DFT results

Formula	Space group	System	Functional	Remark	Result
Pb2BiTaO6	C2/m	biaxial ε∥ = -1%, (100) plane	rev-vdW-DF2	-	calculated band-gap energy 1.83 eV
Cu5Zn4In	P4/mmm	-1.6% [110] uniaxial strain	DFT (r2SCAN)	-	average Poisson strain 0.518 %
Hg3Zn3SSe5	P3m1	in the Hg3Cd3SSe5 lattice	DFT-PBEsol	-	compression modulus 33 GPa
Na2MnS2	Ibam	-	DFT (LDA)	not the ground state; doubtful: it includes the strain energy of another functional's geometry	formation enthalpy -0.93 eV/atom
GST-124	R3m	+1.5% [1-100]/[0001] shear strain	DFT (LDA)	-	E_strained − E_unstrained 0.421 meV/atom; shear stress σs 0.310 GPa
CaFePdSi2	I-4m2	-	DFT-PBEsol	-	volume per atom 15.8 Å3/atom
Tl3Ga3Se4Te2	Cm	-	r²SCAN+D3(BJ)	-	avg. NN distance at the Tl site (4 neighbors) 2.769 angstrom
FeCo2Rh	I-4m2	in the FeIr2Rh lattice	hybrid DFT (HSE06)	-	net spin moment 2.05 Bohr magnetons per atom
Ba5Sb2OSe	P4/mmm	-	hybrid DFT (HSE06)	-	volume per atom 37.1 Å3/atom
TiHg	P4/nmm	-	PBEsol+DMFT	-	largest long-lived d-shell local moment in the paramagnetic state 0.408 μ_B; largest unscreened (instantaneous) d-shell local moment 1.748 μ_B; mass enhancement m*/m 1.392
Y3MnO	P4/mbm	-	PET-OMat-S (machine-learned potential)	-	arithmetic mean of the Voigt and Reuss shear moduli 29.14 GPa; Young's modulus (Voigt–Reuss–Hill average) 76.48 GPa; c11 130.1 GPa; c12 23.95 GPa; c13 58.67 GPa; c33 74.66 GPa
IrCu	I41/amd	-	SevenNet-0 (machine-learned potential)	-	compression modulus 248 GPa
SnMoSSe3	Pm	-	r²SCAN+rVV10	-	compression modulus 37 GPa
ordered Ba0.5Sr0.5Sn2	P2/m	-	WC	-	volume per atom 33.6 Å3/atom
La9Ni2Sn3	P-3m1	-	BLYP	doubtful: it includes the strain energy of another functional's geometry	formation enthalpy -0.36 eV/atom
Mn6NiBi2	P-62m	biaxial ε∥ = -3%, (10-10) plane	hybrid DFT (HSE06)	-	net spin moment 0.04 Bohr magnetons per atom
HfSe3	Cmcm	-0.5% biaxial strain in the (010) plane	HSE06+D3	-	volume per atom 23.8 Å3/atom
EuIr2Sb2	I4/mmm	-	DFT-PBEsol	-	formation enthalpy -0.42 eV/atom
FeIr6Cu	P4/mmm	-1.2% [110] uniaxial strain	SOGGA	doubtful	volume per atom 13.2 Å3/atom
ordered CaAl1.5Ga2.5	Amm2	biaxial ε∥ = +3%, (010) plane	optPBE-vdW	-	volume per atom 22.0 Å3/atom
TiRu5Al4	P4/mmm	at 5 GPa	MS-PBEl	-	density of states within about 0.2 eV of the Fermi energy 0.713 states/eV per atom
mercury(II) sulfide	Pnma	-	r²SCAN+D3(BJ)	-	reciprocal of the direction-averaged inverse hole effective mass 0.764 m0
MgIn2SnO6	P-3m1	-	DFT (LDA)	doubtful: it relaxed to a cell whose proportions differ from the given one's by over 8%	formation enthalpy -2.04 eV/atom
GeSi10C5	P3m1	at p = 4 GPa	DFT (r2SCAN)	-	mass density 3.461 g/cm^3; mean NN distance 2.027 angstrom; shortest Ge–X distance (X in the first shell) 1.868 angstrom; largest Ge–ligand distance in the first coordination shell 1.868 angstrom; (V − V0)/V0 -14.73 %
stannite BeCu2SnSe4	-	in the BeCu2GeSe4 lattice	DFT (r2SCAN)	-	mean NN distance 2.294 angstrom; avg. NN distance at the Sn site (4 neighbors) 2.551 angstrom
Sr3TiFe2O9	P4/mmm	-1.6% [110] uniaxial strain	DFT (r2SCAN)	-	density of states within about 0.4 eV of the Fermi energy 0.107 states/eV per atom; spin polarization ratio near the Fermi energy 22.57 %; largest atomic spin magnetic moment 3.398 μ_B; E_strained − E_unstrained 2.761 meV/atom; applied uniaxial stress (σ > 0 for tension) -4.572 GPa
K3Na6SbAs2O12	I222	-	SevenNet-0 (machine-learned potential)	-	frequency of the lowest Γ-point optical mode (negative values denote imaginary frequencies) 22.63 cm^-1
FeGaO4	P21/c	-	DFT-PBEsol	not the ground state	density of states within about 0.4 eV of the Fermi energy 0.357 states/eV per atom; spin polarization ratio near the Fermi energy -11.14 %; largest atomic spin magnetic moment 2.075 μ_B
Pb2GeSe4	P21/m	-	hybrid DFT (HSE06)	-	formation enthalpy -0.46 eV/atom
ZrTiSe2Te2	P3m1	at p = 1.5 GPa	rev-vdW-DF2	-	volume per atom 24.8 Å3/atom
PNi2GaO6	R3	-	DFT (r2SCAN)	-	reciprocal of the direction-averaged inverse hole effective mass 3.155 m0; arithmetic mean of the Voigt and Reuss shear moduli 87.77 GPa; Young's modulus (Voigt–Reuss–Hill average) 231.1 GPa; c11 386.4 GPa; c12 172.8 GPa
ordered Mg1.5Hg0.5Au	P4/mmm	-	DFT (LDA)	-	density of states within about 0.2 eV of the Fermi energy 0.285 states/eV per atom